Simulation summary

face-centered cubic platinum by MS-PBEl -> density of electronic states g(E) within roughly 0.2 eV on either side of the Fermi level 1.694 states/eV per atom, mean Fermi speed 4.549 10⁵ m/s
orthorhombic MoFeIr2 (Pmmm, orthorhombic) by r2SCAN meta-GGA (remark: not the ground state) -> density of electronic states g(E) within roughly 0.2 eV on either side of the Fermi level 0.643 states/eV per atom, mean Fermi speed 4.849 10⁵ m/s, spin polarisation in the vicinity of the Fermi level -22.62 %, isotropic shear modulus μ (Hill approximation) 151.0 GPa, Young's modulus (Voigt–Reuss–Hill average) 385.7 GPa, highest spin moment of any atom 3.041 μ_B
tetragonal Mn5FeCo4 (P4/mmm, tetragonal) by r2SCAN meta-GGA (remark: doubtful) -> density of electronic states g(E) within roughly 0.2 eV on either side of the Fermi level 0.670 states/eV per atom, spin polarisation in the vicinity of the Fermi level 83.69 %, isotropic shear modulus μ (Hill approximation) 105.6 GPa, Young's modulus (Voigt–Reuss–Hill average) 262.6 GPa, second-order elastic constant C11 276.2 GPa, second-order elastic constant C12 119.8 GPa
rhombohedral In3GaBSb5 (R3m, rhombohedral) by r2SCAN meta-GGA -> density of electronic states g(E) within roughly 0.2 eV on either side of the Fermi level 0.068 states/eV per atom